First-principles data

Q: What does RPBE on rescaled PBEsol geometries give for the step edge parallel to [1-10] between (110) terraces of ruthenium aluminide (RuAl) (#221) (single-height unreconstructed steps separated by 11.9 Å terraces on (4 4 -1), edge termination ranked second in stability by PBEsol at the centre of the chemical potential window, lowest coordination number 7 on Ru, 0.5 Al atoms missing per period with respect to bulk and terraces) (remark: rough, as it depends on the slab's thickness; such dipoles came out smaller than the few measured ones)?
A: The step-induced dipole moment μ per edge repeat (μ > 0 lowers the work function) is -0.003 D.